compound	space group	system	method	remark	result
Ca3Pd2Ga3Ge	P-62m	-	LDA	doubtful	density of states within about 0.2 eV of the Fermi energy 0.370 states/eV per atom
Li2BaSrSb2	P-3m1	(11-20) face, t_film = 4.8 Å	HSE06	-	surface energy σ 0.56 J/m^2
NiCu2Al	I-4m2	-	LDA	-	lowest optical-branch frequency at the BZ center (negative for an imaginary mode) 180.5 cm-1
Sc6MnBi2	P-62m	-	r²SCAN	-	density of states within about 0.4 eV of the Fermi energy 0.706 states/eV per atom